DFT results

TiPdAs (P-62m) | WC | density of states within about 0.2 eV of the Fermi level: 0.844 states/eV per atom | spin polarisation near the Fermi level: 12.19 % | largest spin moment on one atom: 0.275 μB
BaZnGa (P-6m2) | GGA-PBEsol | density of states within about 0.2 eV of the Fermi level: 0.917 states/eV per atom | mean Fermi velocity: 3.642 10⁵ m/s | shear modulus (Hill average): 14.46 GPa | Young's modulus (Hill average): 38.54 GPa | elastic constant C11: 63.10 GPa | elastic constant C12: 35.63 GPa
AgSc2In (P4/mmm) | r²SCAN | lowest optical phonon at the zone centre (negative if imaginary): 21.86 cm⁻¹
BeCdSSe (Pmm2) | vdW-DF3-opt1 | energy of formation: -0.77 eV/atom